DFT results

tetragonal Pd8Fe3 (I4/mmm) by r2SCAN => formation energy per atom -0.14 eV per atom